{"compound": "bare Cu(100)", "system": "reaction HfCl4 → HfCl3* + Cl*, 1.01 nm² cell, gas at 10 Pa", "method": "transition-state theory on optB88-vdW//r²SCAN+rVV10", "remark": "r2SCAN+rVV10 missed its lab check on sticking probabilities; the product can fall back, so it assumes a further step that takes 1 s", "common logarithm of the net per-site reaction rate in s⁻¹ at 150 °C, competition from other reactions ignored": -1.9, "common logarithm of the net per-site reaction rate in s⁻¹ at 250 °C, competition from other reactions ignored": -3.7, "common logarithm of the net per-site reaction rate in s⁻¹ at 350 °C, competition from other reactions ignored": -5.0, "common logarithm of the net per-site reaction rate in s⁻¹ at 450 °C, competition from other reactions ignored": -6.0}
{"compound": "hydroxylated monoclinic HfO2(-111), with 2.3 terminal OH and 2.3 bridging OH per nm²", "system": "reaction O-H* + Hf(NMe2)4 → O-Hf(NMe2)3* + HNMe2 (Hf(NMe2)4 = tetrakis(dimethylamido)hafnium), 1.31 nm² cell, gas at 10 Pa", "method": "transition-state theory on ωB97M-V//r²SCAN+rVV10", "remark": "r2SCAN+rVV10 missed its lab check on sticking probabilities", "common logarithm of the net per-site reaction rate in s⁻¹ at 150 °C, competition from other reactions ignored": 4.1, "common logarithm of the net per-site reaction rate in s⁻¹ at 250 °C, competition from other reactions ignored": 4.1, "common logarithm of the net per-site reaction rate in s⁻¹ at 350 °C, competition from other reactions ignored": 4.0, "common logarithm of the net per-site reaction rate in s⁻¹ at 450 °C, competition from other reactions ignored": 4.0}
{"compound": "amorphous Al₂O₃ film surface with an areal OH density of 7.2/nm²", "system": "reaction O-[C4H12NSi]* + WF6 → O-WF5* + [C4H12NSi]F at a full inhibitor layer of bis(dimethylamino)dimethylsilane (bound by SiMe2(NMe2)2 + H* → SiC4H12N* + C2H7N; 1.8 per nm²), less one molecule per cell,, in-plane cell area 1.11 nm², pressure of the gas 10 Pa", "method": "transition-state theory on HSE06-D3(BJ)//r²SCAN+rVV10", "remark": "not checked against measurements; an unconfirmed saddle; one patch of a glass that a learned potential made; other bonds change too; the slab has a lower form; with estimated vibrations", "common logarithm of the net per-site reaction rate in s⁻¹ at 250 °C, competition from other reactions ignored": -0.5, "common logarithm of the net per-site reaction rate in s⁻¹ at 400 °C, competition from other reactions ignored": -0.7, "common logarithm of the net per-site reaction rate in s⁻¹ at 550 °C, competition from other reactions ignored": -0.8}
{"compound": "methylated a-SiO₂ representing SiOCH, with surface densities of 2.8 nm⁻² for Si-CH₃ and 1.4 nm⁻² for OH", "system": "reaction C-H* + RuO4 → C-(RuO4·H)* at a full inhibitor layer of octylphosphonic acid (bound by OctPO3H2 + OH* → PC8H18O3* + H2O; 0.7 per nm²), in-plane cell area 1.45 nm², pressure of the gas 10 Pa", "method": "transition-state theory on r²SCAN+rVV10", "remark": "not checked against measurements; an unconfirmed saddle; one patch of a glass that a learned potential made; the slab may have a lower form; with estimated vibrations", "common logarithm of the net per-site reaction rate in s⁻¹ at 150 °C, competition from other reactions ignored": -8.3, "common logarithm of the net per-site reaction rate in s⁻¹ at 250 °C, competition from other reactions ignored": -6.7, "common logarithm of the net per-site reaction rate in s⁻¹ at 350 °C, competition from other reactions ignored": -6.0}
{"compound": "bare W(110) surface", "system": "reaction Hf(NMe2)4 → C8H23HfN4* + H* (by C-H scission; Hf(NMe2)4 = tetrakis(dimethylamido)hafnium) at a full inhibitor layer of butylphosphonic acid (bound by BuPO3H2 → PC4H10O3* + ½ H2; 5.4 per nm²), in-plane cell area 1.48 nm², pressure of the gas 10 Pa", "method": "transition-state theory on optB88-vdW//r²SCAN+rVV10", "remark": "not checked against measurements; a structure isn't fully relaxed; from a constrained structure, not a true saddle; the final products' energy is unknown; with estimated vibrations", "common logarithm of the net per-site reaction rate in s⁻¹ at 150 °C, competition from other reactions ignored": -101.0, "common logarithm of the net per-site reaction rate in s⁻¹ at 250 °C, competition from other reactions ignored": -83.0, "common logarithm of the net per-site reaction rate in s⁻¹ at 350 °C, competition from other reactions ignored": -70.7}
{"compound": "bare Mo(110) surface", "system": "reaction Ru(tmm)(CO)3 → Ru(tmm)(CO)3* (between the inhibitors; Ru(tmm)(CO)3 = tricarbonyl(trimethylenemethane)ruthenium) at a full inhibitor layer of ethanol (bound by EtOH → C2H5O* + ½ H2; 5.9 per nm²), in-plane cell area 1.54 nm², pressure of the gas 10 Pa", "method": "transition-state theory on rev-vdW-DF2//r²SCAN+rVV10", "remark": "not checked against measurements; from a constrained structure, not a true saddle; the inhibitors move aside, over an unknown barrier; the top may be a constrained point on the way into the layer; with estimated vibrations", "common logarithm of the net per-site reaction rate in s⁻¹ at 150 °C, competition from other reactions ignored": -14.7, "common logarithm of the net per-site reaction rate in s⁻¹ at 250 °C, competition from other reactions ignored": -12.4, "common logarithm of the net per-site reaction rate in s⁻¹ at 350 °C, competition from other reactions ignored": -10.8}
{"compound": "a-Si₃N₄ with an areal density of 4.3 per nm² for NH₂ and 4.3 per nm² for NH", "system": "reaction [C5H7O2]* + TiCl4 → Cl* + [C5H7O2]TiCl3 at a full inhibitor layer of acetylacetone (enol) (bound by Hacac + NH2* → C5H7O2* + NH3; 3.4 per nm²), in-plane cell area 1.16 nm², pressure of the gas 10 Pa", "method": "transition-state theory on ωB97M-V//r²SCAN+rVV10", "remark": "not checked against measurements; a higher saddle may lie on the way; its edge-sharing tetrahedra may be unusually reactive; one patch of a glass that a learned potential made; the slab has a lower form; with estimated vibrations", "common logarithm of the net per-site reaction rate in s⁻¹ at 150 °C, competition from other reactions ignored": -28.8, "common logarithm of the net per-site reaction rate in s⁻¹ at 250 °C, competition from other reactions ignored": -23.3, "common logarithm of the net per-site reaction rate in s⁻¹ at 350 °C, competition from other reactions ignored": -19.6}
{"compound": "bare Ru(0001) surface", "system": "reaction Ta(NMe2)5 → C10H29N5Ta* + H* (by C-H scission; Ta(NMe2)5 = pentakis(dimethylamido)tantalum) at a full inhibitor layer of aniline (bound by aniline → C6H6N* + ½ H2; 1.9 per nm²), in-plane cell area 1.57 nm², pressure of the gas 10 Pa", "method": "transition-state theory on optB88-vdW//r²SCAN+rVV10", "remark": "not checked against measurements; a product has no bond to the surface, and might desorb; assumes that the H is carried off; with estimated vibrations", "common logarithm of the net per-site reaction rate in s⁻¹ at 150 °C, competition from other reactions ignored": 0.1, "common logarithm of the net per-site reaction rate in s⁻¹ at 250 °C, competition from other reactions ignored": -1.1, "common logarithm of the net per-site reaction rate in s⁻¹ at 350 °C, competition from other reactions ignored": -1.9}
{"compound": "amorphous Ta2O5 with 4.7 OH per nm²", "system": "reaction O-[C5H13O2Si]* + Ru(EtCp)2 → O-Ru(EtCp)* + [C5H13O2Si]EtCp (Ru(EtCp)2 = bis(ethylcyclopentadienyl)ruthenium) at a full inhibitor layer of trimethoxy(propyl)silane (bound by Si(nPr)(OMe)3 + H* → SiC5H13O2* + CH4O; 1.6 per nm²), less one molecule per cell,, 1.27 nm² cell, gas at 10 Pa", "method": "transition-state theory on HSE06-D3(BJ)//r²SCAN+rVV10", "remark": "not checked against measurements; from a constrained structure, not a true saddle; one patch of a glass that a learned potential made; the final products' energy is unknown; the slab has a lower form; with estimated vibrations", "common logarithm of the net per-site reaction rate in s⁻¹ at 150 °C, competition from other reactions ignored": -59.1, "common logarithm of the net per-site reaction rate in s⁻¹ at 250 °C, competition from other reactions ignored": -48.0, "common logarithm of the net per-site reaction rate in s⁻¹ at 350 °C, competition from other reactions ignored": -40.7}
{"compound": "bare TiSi₂(001) in the C54 phase", "system": "reaction MoO2Cl2 → MoOCl2* + O* at a full inhibitor layer of pyridine (bound by pyridine → C5H4N* + H*; 3.8 per nm²), in-plane cell area 1.57 nm², pressure of the gas 10 Pa", "method": "transition-state theory on rev-vdW-DF2//r²SCAN+rVV10", "remark": "not checked against measurements; a lower path may exist; from a constrained structure, not a true saddle; the adsorbed precursor is ionized, so this holds only at about one per cell; the product can fall back, so it assumes a further step that takes 1 s; the rate leaves out the wait in a deeper state, so may be far too fast; the slab has a lower form; the top may be a constrained point on the way into the layer; with estimated vibrations", "common logarithm of the net per-site reaction rate in s⁻¹ at 250 °C, competition from other reactions ignored": 3.2, "common logarithm of the net per-site reaction rate in s⁻¹ at 400 °C, competition from other reactions ignored": -0.6, "common logarithm of the net per-site reaction rate in s⁻¹ at 550 °C, competition from other reactions ignored": -3.0}
{"compound": "amorphous TiO₂ film surface with an areal OH density of 4.1/nm²", "system": "reaction O-H* + MoCl5 → O-MoCl4* + HCl at a full inhibitor layer of aniline (bound by aniline + OH* → C6H6N* + H2O; 2.7 per nm²), less one molecule per cell,, in-plane cell area 1.46 nm², pressure of the gas 10 Pa", "method": "transition-state theory on HSE06-D3(BJ)//r²SCAN+rVV10", "remark": "not checked against measurements; from a constrained structure, not a true saddle; one patch of a glass that a learned potential made; the products lie above the transition state; with estimated vibrations", "common logarithm of the net per-site reaction rate in s⁻¹ at 250 °C, competition from other reactions ignored": 4.1, "common logarithm of the net per-site reaction rate in s⁻¹ at 400 °C, competition from other reactions ignored": 4.1, "common logarithm of the net per-site reaction rate in s⁻¹ at 550 °C, competition from other reactions ignored": 4.0}
{"compound": "bare TiC(100)", "system": "reaction HfCl4 → HfCl3* + Cl* at a full inhibitor layer of butanethiol (bound by BuSH → C4H9S* + H*; 2.5 per nm²), 1.21 nm² cell, gas at 10 Pa", "method": "transition-state theory on optB88-vdW//r²SCAN+rVV10", "remark": "not checked against measurements; an unconfirmed saddle; the product can fall back, so it assumes a further step that takes 1 s; with estimated vibrations", "common logarithm of the net per-site reaction rate in s⁻¹ at 150 °C, competition from other reactions ignored": -7.6, "common logarithm of the net per-site reaction rate in s⁻¹ at 250 °C, competition from other reactions ignored": -5.9, "common logarithm of the net per-site reaction rate in s⁻¹ at 350 °C, competition from other reactions ignored": -4.8}
{"compound": "wz-CoO(0001) with 5.7 bridging OH nm⁻², as a model of the native oxide on cobalt", "system": "reaction BuPO3H2 → O2P(OH)Bu* + H* (by O-H scission; BuPO3H2 = butylphosphonic acid), in-plane cell area 1.40 nm², pressure of the gas 10 Pa", "method": "transition-state theory on optB88-vdW//r²SCAN+rVV10", "remark": "r2SCAN+rVV10 missed its lab check on sticking probabilities; an upper limit; no saddle was found; this method nearly closes the oxide's gap", "common logarithm of the net per-site reaction rate in s⁻¹ at 150 °C, competition from other reactions ignored": 4.3, "common logarithm of the net per-site reaction rate in s⁻¹ at 250 °C, competition from other reactions ignored": 4.3, "common logarithm of the net per-site reaction rate in s⁻¹ at 350 °C, competition from other reactions ignored": 4.2, "common logarithm of the net per-site reaction rate in s⁻¹ at 450 °C, competition from other reactions ignored": 2.9}
{"compound": "amorphous MoO3 with 4.1 OH per nm² (a model of molybdenum's native oxide), carrying the product of O-H* + MoO2Cl2 → O-MoO2Cl* + HCl", "system": "reaction MoO2Cl* + H2 → (MoO2Cl·H2)* (with its H-H bond parted), in-plane cell area 1.46 nm², pressure of the gas 10 Pa", "method": "transition-state theory on r²SCAN+rVV10", "remark": "not checked against measurements; a structure isn't fully relaxed; one patch of a glass that a learned potential made; the path was followed in a higher electronic state; the precursor's own reaction is doubtful; with estimated vibrations", "common logarithm of the net per-site reaction rate in s⁻¹ at 150 °C, competition from other reactions ignored": -17.3, "common logarithm of the net per-site reaction rate in s⁻¹ at 250 °C, competition from other reactions ignored": -13.5, "common logarithm of the net per-site reaction rate in s⁻¹ at 350 °C, competition from other reactions ignored": -10.9, "common logarithm of the net per-site reaction rate in s⁻¹ at 450 °C, competition from other reactions ignored": -9.1}
{"compound": "clean TiN(100) surface", "system": "reaction MoCl5 → MoCl4* + Cl* at a full inhibitor layer of benzotriazole (bound by benzotriazole → C6H4N3* + ½ H2; 5.0 per nm²), in-plane cell area 1.78 nm², pressure of the gas 10 Pa", "method": "transition-state theory on r²SCAN+rVV10", "remark": "not checked against measurements; from a constrained structure, not a true saddle; its electronic state is in doubt; the adsorbed precursor is ionized, so this holds only at about one per cell; the final products' energy is unknown; with estimated vibrations", "common logarithm of the net per-site reaction rate in s⁻¹ at 250 °C, competition from other reactions ignored": -35.0, "common logarithm of the net per-site reaction rate in s⁻¹ at 400 °C, competition from other reactions ignored": -27.7, "common logarithm of the net per-site reaction rate in s⁻¹ at 550 °C, competition from other reactions ignored": -23.1}
{"compound": "hydroxylated (1̄11) surface of monoclinic ZrO₂, with 4.5 bridging OH groups per nm²", "system": "reaction MoCl5 → MoCl4* + Cl* at a full inhibitor layer of acetic acid (bound by AcOH + OH* → C2H3O2* + H2O; 4.5 per nm²), less one molecule per cell,, in-plane cell area 1.33 nm², pressure of the gas 10 Pa", "method": "transition-state theory on HSE06-D3(BJ)//r²SCAN+rVV10", "remark": "not checked against measurements; a higher saddle may lie on the way; an unconfirmed saddle; the product can fall back, so it assumes a further step that takes 1 s; with estimated vibrations", "common logarithm of the net per-site reaction rate in s⁻¹ at 250 °C, competition from other reactions ignored": -4.9, "common logarithm of the net per-site reaction rate in s⁻¹ at 400 °C, competition from other reactions ignored": -6.9, "common logarithm of the net per-site reaction rate in s⁻¹ at 550 °C, competition from other reactions ignored": -8.2}